Computed values

| Compound | Symmetry | System | Theory | Result | experiment |
|---|---|---|---|---|---|
| hexagonal La2O3 | P-3m1 | +2% uniaxial strain along [1-100] | mTASK | calculated Eg^dir 5.864 eV | La2O3 (C-form, Ia-3): optical gap 5.6 eV (film, onset of strong absorption, UV absorption edge) |
| ScInAlN₃ | No. 156 | P = 2 GPa | HSE06 | calculated Eg^dir 3.506 eV | - |
| RhGaS | No. 31 | uniaxial [010] strain of +2% | HISS | calculated Eg^dir 1.175 eV; total energy per atom referenced to zero strain 4.148 meV per atom; σ (uniaxial, tension positive) 4.208 GPa | - |
| LuAlO₃ | No. 26 | - | HISS+SOC | calculated Eg^dir 6.863 eV | - |